Simulation summary

At the GFN1-xTB (tight binding) level, Pd8 Rh1 (I4/mmm) shows a shear modulus (Hill average) of 11.50 GPa, a Young's modulus (Hill average) of 33.63 GPa, an elastic constant C11 of 167.6 GPa, an elastic constant C12 of 134.9 GPa, an elastic constant C13 of 145.7 GPa and an elastic constant C33 of 158.2 GPa.
According to Stillinger-Weber (force field), Cd1 Hg2 S5 Zn2 (R3m) has a shear modulus (Hill average) of 31.43 GPa, a Young's modulus (Hill average) of 83.46 GPa, an elastic constant C11 of 128.1 GPa, an elastic constant C12 of 59.32 GPa, an elastic constant C13 of 55.89 GPa and an elastic constant C33 of 129.0 GPa.
At the DFT (PBEsol) level, Rb2CdPbTe4 (I-42m) (remark: doubtful: the smearing may have much effect on the result) shows a shear modulus (Hill average) of 6.05 GPa, a Young's modulus (Hill average) of 16.27 GPa and an elastic constant C44 of 2.38 GPa.
According to PET-OMat-S (machine-learned potential), In3 S4 Sb2 Sc3 (P-1) has a shear modulus (Hill average) of 21.60 GPa, a Young's modulus (Hill average) of 55.25 GPa, a Poisson's ratio (Hill average) of 0.279, a longitudinal speed of sound in a polycrystal of 3.860 km/s, a transverse speed of sound in a polycrystal of 2.137 km/s and an elastic Debye temperature of 242.7 K.
According to SevenNet-l3i5 (machine-learned potential), cadmium orthogermanate (Pbam) (constrained to the Cd₂SnO₄ lattice) has a shear modulus (Hill average) of 30.38 GPa, a Young's modulus (Hill average) of 81.82 GPa, a Poisson's ratio (Hill average) of 0.346, a longitudinal speed of sound in a polycrystal of 4.481 km/s, a transverse speed of sound in a polycrystal of 2.172 km/s and an elastic Debye temperature of 306.6 K.
At the DFT (PBEsol) level, dicesium cerium hexachloride (P-3m1) shows a shear modulus (Hill average) of 6.61 GPa, a Young's modulus (Hill average) of 17.07 GPa, an elastic constant C11 of 25.79 GPa, an elastic constant C12 of 9.87 GPa and an elastic constant C13 of 8.03 GPa.
At the SevenNet-0 (machine-learned potential) level, As1 In1 Pb1 Se1 (R3m) (remark: doubtful: the cell is unstable against strain in DFT) shows a shear modulus (Hill average) of 7.25 GPa, a Young's modulus (Hill average) of 20.15 GPa, an elastic constant C11 of 37.88 GPa, an elastic constant C12 of 20.29 GPa, an elastic constant C13 of 28.37 GPa and an elastic constant C33 of 57.84 GPa.
At the DFT (PBEsol) level, MgGa2Se2S2 (C2) (on the lattice of MgAl2Se2S2) shows a shear modulus (Hill average) of 19.42 GPa, a Young's modulus (Hill average) of 50.50 GPa, a Poisson's ratio (Hill average) of 0.300, a longitudinal speed of sound in a polycrystal of 4.142 km/s and a transverse speed of sound in a polycrystal of 2.212 km/s.
According to EAM (force field), Co1 Fe1 Pd1 (Imm2) has a shear modulus (Hill average) of 50.31 GPa, a Young's modulus (Hill average) of 137.5 GPa, a Poisson's ratio (Hill average) of 0.367, a longitudinal speed of sound in a polycrystal of 4.975 km/s, a transverse speed of sound in a polycrystal of 2.281 km/s and an elastic Debye temperature of 328.4 K.
At the MACE-MPA-0 (machine-learned potential) level, Lu5 Ti1 Zn6 (Immm) (constrained to the Y₅TiZn₆ lattice) shows a shear modulus (Hill average) of 26.55 GPa, a Young's modulus (Hill average) of 67.56 GPa, a Poisson's ratio (Hill average) of 0.272, a longitudinal speed of sound in a polycrystal of 3.173 km/s, a transverse speed of sound in a polycrystal of 1.775 km/s and an elastic Debye temperature of 211.2 K.
According to AM05, Mg4SSe2Te (I-42m) has a shear modulus (Hill average) of 15.32 GPa, a Young's modulus (Hill average) of 41.25 GPa, an elastic constant C11 of 57.03 GPa, an elastic constant C12 of 38.68 GPa and an elastic constant C13 of 38.85 GPa.
According to EAM (force field), Ag3 Au2 (Immm) has a shear modulus (Hill average) of 34.31 GPa, a Young's modulus (Hill average) of 94.36 GPa, a Poisson's ratio (Hill average) of 0.375, a longitudinal speed of sound in a polycrystal of 3.475 km/s, a transverse speed of sound in a polycrystal of 1.554 km/s and an elastic Debye temperature of 203.9 K.
At the PET-OMat-S (machine-learned potential) level, Pd9CuSn2 (P4/mmm) shows a shear modulus (Hill average) of 40.76 GPa, a Young's modulus (Hill average) of 112.0 GPa, an elastic constant C11 of 177.2 GPa, an elastic constant C12 of 129.2 GPa, an elastic constant C13 of 135.0 GPa and an elastic constant C33 of 172.3 GPa.
At the DFT (PBEsol) level, Mg1 Pd3 Y2 (P4/mmm) shows a shear modulus (Hill average) of 36.64 GPa, a Young's modulus (Hill average) of 97.87 GPa, an elastic constant C11 of 140.6 GPa, an elastic constant C12 of 69.94 GPa, an elastic constant C13 of 82.99 GPa and an elastic constant C33 of 141.6 GPa.
According to PET-MAD-S 1.6+D3(BJ) (machine-learned potential), C2 Li1 N3 (Cmcm) has a shear modulus (Hill average) of 19.95 GPa, a Young's modulus (Hill average) of 50.11 GPa and a Poisson's ratio (Hill average) of 0.256.
At the MACE-MPA-0 (machine-learned potential) level, Al1 Fe1 Ru2 (Fm-3m) (remark: not the ground state) shows a shear modulus (Hill average) of 114.8 GPa, a Young's modulus (Hill average) of 295.6 GPa, an elastic constant C11 of 360.6 GPa, an elastic constant C12 of 166.5 GPa, an elastic constant C44 of 128.5 GPa and a Poisson's ratio (Hill average) of 0.287.
At the MACE-MPA-0 (machine-learned potential) level, HfInS2 (R-3m) shows a shear modulus (Hill average) of 13.88 GPa, a Young's modulus (Hill average) of 34.16 GPa, an elastic constant C11 of 92.11 GPa, an elastic constant C12 of 30.40 GPa, an elastic constant C13 of -4.64 GPa and an elastic constant C33 of 22.55 GPa.
At the DFT (PBEsol) level, Ba2 O2 Se2 Zr1 (I4/mmm) (constrained to the Sr₂ZrO₂Se₂ lattice) shows a shear modulus (Hill average) of 52.27 GPa, a Young's modulus (Hill average) of 135.2 GPa, an elastic constant C11 of 233.3 GPa, an elastic constant C12 of 120.2 GPa and an elastic constant C13 of 40.14 GPa.
At the PET-MAD-S 1.6 (machine-learned potential) level, Cd6 Se5 Te3 Zn2 (P3m1) shows a shear modulus (Hill average) of 15.48 GPa, a Young's modulus (Hill average) of 41.68 GPa, an elastic constant C11 of 66.54 GPa, an elastic constant C12 of 34.93 GPa, an elastic constant C13 of 30.51 GPa and an elastic constant C33 of 83.29 GPa.
According to rigid-ion Morse (force field), O4 Sr3 Zn1 (Pm-3m) has a shear modulus (Hill average) of 46.04 GPa, a Young's modulus (Hill average) of 116.3 GPa, an elastic constant C11 of 177.1 GPa, an elastic constant C12 of 34.03 GPa, an elastic constant C44 of 34.02 GPa and a Poisson's ratio (Hill average) of 0.263.
At the DFT (PBEsol) level, Zn2Hg2SSe3 (P3m1) shows a shear modulus (Hill average) of 19.55 GPa, a Young's modulus (Hill average) of 52.79 GPa, an elastic constant C11 of 82.01 GPa, an elastic constant C12 of 46.80 GPa, an elastic constant C13 of 40.88 GPa and an elastic constant C33 of 110.0 GPa.
At the PET-OMAD-S (machine-learned potential) level, As4 In5 Sb1 (R-3m) shows a shear modulus (Hill average) of 23.28 GPa, a Young's modulus (Hill average) of 62.03 GPa, an elastic constant C11 of 94.67 GPa, an elastic constant C12 of 40.03 GPa, an elastic constant C13 of 51.72 GPa and an elastic constant C33 of 79.80 GPa.
According to DFT (PBEsol), Bi1 Sc1 Te1 (P4/nmm) has a shear modulus (Hill average) of 29.59 GPa, a Young's modulus (Hill average) of 77.11 GPa, an elastic constant C11 of 105.0 GPa, an elastic constant C12 of 71.11 GPa, an elastic constant C13 of 30.61 GPa and an elastic constant C33 of 115.4 GPa.
At the Stillinger-Weber (force field) level, Cd5SSeTe3 (Cm) shows a shear modulus (Hill average) of 24.59 GPa, a Young's modulus (Hill average) of 62.96 GPa, a Poisson's ratio (Hill average) of 0.280, a longitudinal speed of sound in a polycrystal of 3.754 km/s, a transverse speed of sound in a polycrystal of 2.075 km/s and an elastic Debye temperature of 219.8 K.